At the r²SCAN+rVV10 with HSE06 band edges level, Fm-3m NaBr (100) on P-3m1 CaMg2Sb2 (0001) shows a band offset VBM(NaBr) − VBM(CaMg2Sb2) of -3.97 eV and a band offset CBM(NaBr) − CBM(CaMg2Sb2) of 0.197 eV.
At the r²SCAN+rVV10 with HSE06 band edges level, P4/nmm WO3 (001) on Cmc21 Bi2SiO5 (100) shows a band offset VBM(WO3) − VBM(Bi2SiO5) of -0.110 eV and a band offset CBM(WO3) − CBM(Bi2SiO5) of -2.18 eV.
According to r²SCAN+rVV10 with HSE06 band edges, P-3m1 CaI2 (0001) on R-3m Bi2GeTe4 (0001) has a band offset VBM(CaI2) − VBM(Bi2GeTe4) of -1.67 eV and a band offset CBM(CaI2) − CBM(Bi2GeTe4) of 2.27 eV.
At the r²SCAN+rVV10 with HSE06 band edges level, Fm-3m Ar (110) on Cmc21 K2S3 (100), fit 4 shows a band offset VBM(Ar) − VBM(K2S3) of -5.51 eV and a band offset CBM(Ar) − CBM(K2S3) of 2.53 eV.
At the r²SCAN+rVV10 with HSE06 band edges level, Fm-3m MgO (100) on I-42d ZnSnSb2 (100) shows a band offset VBM(MgO) − VBM(ZnSnSb2) of -1.71 eV and a band offset CBM(MgO) − CBM(ZnSnSb2) of 4.62 eV.
At the r²SCAN+rVV10 with HSE06 band edges level, Pnma Ca2Sn (001) on I4/mmm BaO2 (001) shows a band offset VBM(Ca2Sn) − VBM(BaO2) of 2.77 eV and a band offset CBM(Ca2Sn) − CBM(BaO2) of -0.706 eV.
According to r²SCAN+rVV10 with HSE06 band edges, Fm-3m CaS (100) on R-3m CsICl2 (11-20) has a band offset VBM(CaS) − VBM(CsICl2) of 1.42 eV and a band offset CBM(CaS) − CBM(CsICl2) of 1.61 eV.
At the r²SCAN+rVV10 with HSE06 band edges level, Fm-3m RbBr(100) on P-3m1 BaMg2Bi2(10-11) shows a band offset VBM(RbBr) − VBM(BaMg2Bi2) of -4.47 eV and a band offset CBM(RbBr) − CBM(BaMg2Bi2) of 0.321 eV.
According to r²SCAN+rVV10 with HSE06 band edges, R-3c Al2O3 (0001) on F-43m AlAs (111)A has a band offset VBM(Al2O3) − VBM(AlAs) of -3.50 eV and a band offset CBM(Al2O3) − CBM(AlAs) of 2.72 eV.
At the r²SCAN+rVV10 with HSE06 band edges level, Fm-3m KCl (100) on R-3c IrF3 (10-11) shows a band offset VBM(KCl) − VBM(IrF3) of -0.262 eV and a band offset CBM(KCl) − CBM(IrF3) of 3.10 eV.
At the r²SCAN+rVV10 with HSE06 band edges level, Fm-3m KCl (110) on P63/mmc MnTe (10-10) shows a band offset VBM(KCl) − VBM(MnTe) of -2.09 eV and a band offset CBM(KCl) − CBM(MnTe) of 3.44 eV.
At the r²SCAN+rVV10 with HSE06 band edges level, Ama2 Sr2SnS4(010) on P63mc CdS(11-20) shows a band offset VBM(Sr2SnS4) − VBM(CdS) of -0.188 eV and a band offset CBM(Sr2SnS4) − CBM(CdS) of 1.21 eV.
At the r²SCAN+rVV10 with HSE06 band edges level, Fm-3m CaS (100) on Immm CsS (101) shows a band offset VBM(CaS) − VBM(CsS) of -0.291 eV and a band offset CBM(CaS) − CBM(CsS) of 0.401 eV.
According to r²SCAN+rVV10 with HSE06 band edges, P-3m1 Tm2O2S (0001) on Cmcm Ta3N5 (001) (remark: 4f levels left out) has a band offset VBM(Tm2O2S) − VBM(Ta3N5) of -0.171 eV and a band offset CBM(Tm2O2S) − CBM(Ta3N5) of 1.73 eV.
According to r²SCAN+rVV10 with HSE06 band edges, Fm-3m SrCl2 (111) on R-3m CsICl2 (12-32) has a band offset VBM(SrCl2) − VBM(CsICl2) of -1.13 eV and a band offset CBM(SrCl2) − CBM(CsICl2) of 2.31 eV.
At the r²SCAN+rVV10 with HSE06 band edges level, P2/c InNbO4 (110) on R-3m RbHoSe2 (10-14) (remark: 4f levels left out) shows a band offset VBM(InNbO4) − VBM(RbHoSe2) of -2.61 eV and a band offset CBM(InNbO4) − CBM(RbHoSe2) of -0.308 eV.
According to r²SCAN+rVV10 with HSE06 band edges, F-43m SiC(110) on F-43m ZnS(110) has a band offset VBM(SiC) − VBM(ZnS) of 0.396 eV and a band offset CBM(SiC) − CBM(ZnS) of -0.784 eV.
At the r²SCAN+rVV10 with HSE06 band edges level, P-3m1 MgCl2(0001) on C2/m MnPS3(001) shows a band offset VBM(MgCl2) − VBM(MnPS3) of -2.23 eV and a band offset CBM(MgCl2) − CBM(MnPS3) of 1.79 eV.
According to r²SCAN+rVV10 with HSE06 band edges, Fm-3m MgS (100) on Fm-3m BaO (100) has a band offset VBM(MgS) − VBM(BaO) of -0.954 eV and a band offset CBM(MgS) − CBM(BaO) of -0.346 eV.
At the r²SCAN+rVV10 with HSE06 band edges level, Cmc21 Ca3Ti2O7 (100) on F-43m SiGe (110) shows a band offset VBM(Ca3Ti2O7) − VBM(SiGe) of -3.72 eV and a band offset CBM(Ca3Ti2O7) − CBM(SiGe) of -0.695 eV.
According to r²SCAN+rVV10 with HSE06 band edges, Cmcm Ta3N5(110) on R-3 ZnPtF6(01-12) has a band offset VBM(Ta3N5) − VBM(ZnPtF6) of 1.79 eV and a band offset CBM(Ta3N5) − CBM(ZnPtF6) of -0.242 eV.
At the r²SCAN+rVV10 with HSE06 band edges level, F-43m GaP (110) on R-3m CaCN2 (01-12) shows a band offset VBM(GaP) − VBM(CaCN2) of 2.20 eV and a band offset CBM(GaP) − CBM(CaCN2) of -0.443 eV.
According to r²SCAN+rVV10 with HSE06 band edges, P21/c NdPO4 (010) on Cmce P (010) (remark: 4f levels left out) has a band offset VBM(NdPO4) − VBM(P) of -3.37 eV and a band offset CBM(NdPO4) − CBM(P) of 3.75 eV.
At the r²SCAN+rVV10 with HSE06 band edges level, F-43m ZnS (110) on P42/mnm MgH2 (100) shows a band offset VBM(ZnS) − VBM(MgH2) of 1.32 eV and a band offset CBM(ZnS) − CBM(MgH2) of -0.156 eV.